Simulation summary

| Formula | Space group | Case | Functional | Nearest-neighbour Pt–N distance, charge state -1 [angstrom] | off-center distance of the Pt dopant, charge state -1 [angstrom] | Nearest-neighbour Pt–N distance, charge state -2 [angstrom] | off-center distance of the Pt dopant, charge state -2 [angstrom] | Nearest-neighbour Pt–N distance, charge state -3 [angstrom] | off-center distance of the Pt dopant, charge state -3 [angstrom] |
|---|---|---|---|---|---|---|---|---|---|
| YAl3N4 | Cm | Pt on Al's site, an ordered alloy, on the 2a site with 4 N neighbours at a mean 1.95 Å | DD-RSH-CAM | 1.98 | 0.61 | 2.10 | 0.69 | 2.06 | 0.87 |